Calculated properties

r2SCAN run on Mn on amorphous HfSiO4 (remark: a learned potential made the glass) finished: vacuum WF of the gate electrode with the dielectric removed = 4.306 eV, work of separation with slabs frozen at the interface geometry = 1.626 J/m^2
r2SCAN+rVV10 run on tantalum disilicide (0001) on hafnium disulfide (0001) finished: shortest film–substrate distance = 2.58 Å, interface dipole = -0.87 eV
HSE06 run on Mg in place of Ga at the interface of Pt(001) on GaN(0001), 1.42×10¹⁴ per cm² (remark: a lone dopant may differ; an idealized interface; the same calculation in r2SCAN failed its lab check on Si and Ge) finished: energy change on moving the impurity from the main interface site to the Ga site in the bulk of GaN = 0.96 eV, energy difference (Ga site in the 3rd atomic plane of GaN minus main interface site) = 0.28 eV, ΔE vs. main interface site (Ga site, GaN atomic layer 1) = 0.00 eV
r2SCAN+rVV10 run on monolayer WS2 on 1T-TaSe2 finished: unrelaxed interfacial cleavage energy = 0.297 J/m^2, interfacial spacing = 3.363 Å, contact work function = 4.829 eV
r2SCAN+rVV10 run on titanium aluminide (101) bonded to Zr-terminated strontium zirconate (010) (orthorhombic perovskite type) finished: interfacial separation = 2.00 Å
r2SCAN+rVV10 run on I4/mmm SrGa4(112) on Pnma MgB4(101) (remark: this method failed a lab check: work of separation) finished: work of separation = 1.88 J/m^2
r2SCAN run on amorphous SiO2/largely crystalline HfO2 with an oxide layer of 75% Nb and 25% Sc (remark: a learned potential made the glass) finished: threshold voltage shift ΔVth = -0.205 V, added thickness = 3.042 Å, energy per cation relative to the crystalline oxide = 0.061 eV
r2SCAN run on N_Si substitutional impurity at the NiSi(010)∥Si(001) interface, sheet concentration of 1.69×10¹⁴ atoms/cm² (remark: another sort of site lies lower; a nearly equal site gives another shift; a lone dopant may differ; an idealized interface; this method failed its lab check) finished: ΔE_seg (bulk Si → interface) = -1.93 eV, energy to transfer the dopant from the NiSi interior to the interface = -3.27 eV, relative solute energy in bulk NiSi (solute in bulk Si taken as zero) = 1.34 eV, change in n-type Schottky barrier height (doped − undoped) = 0.11 eV
HSE06+SOC run on Zn0.125Cd0.875Se0.875Te0.125–In0.1875Al0.8125P0.0625Sb0.9375 heterointerface on a (110) GaSb substrate (remark: this method failed a lab check: barrier for electrons) finished: conduction-band edge of the second layer above that of the first layer = 1.049 eV
r2SCAN run on crystalline W3ZrN4/a-HfO2 interface (remark: a learned potential made the glass; this method failed its lab check) finished: EWF = 4.486 eV
r2SCAN+rVV10 run on lead(111) bonded to calcium molybdate (112) (scheelite type) finished: interfacial separation = 2.03 Å
dielectric-dependent PBE0 run on a-Zr0.9Be0.1O1.9 on top of gallium nitride (remark: a learned potential made the glass) finished: calculated energy gap of the insulator = 5.605 eV